DFT results

Sn3Ge3S2Te4 (Cm) by r²SCAN → volume per atom 28.6 A^3/atom